formula & case & theory & remark & ⁶⁷Zn quadrupolar coupling constant C_Q [MHz] & asymmetry η$_{Q}$ of the quadrupole coupling tensor \\
\hline
InGaZnO$_{4}$ in the amorphous state & Zn atom (bonded to 5 O; 4.00 Å from the defect) at interstitial H (charge -1; as a hydroxyl; nearest metals Zn at 2.6 Å, Zn at 2.7 Å, In at 2.7 Å, Ga at 3.1 Å and Ga at 3.3 Å) & r2SCAN & such values missed their lab check; a learned potential made the glass; metals trap two of the electrons, and in HSE06 such forms are almost never as stable as charge +1; includes a lasting rearrangement of the glass & 21.9 & 0.49 \\